Calculated properties

We ran RPBE on PtNi3 (C2/c) and found that its total magnetic moment per atom is 0.6 μB per atom. Experiment gives Ni0.75Pt0.25 (alloy) a saturation moment per atom of 0.44 μB.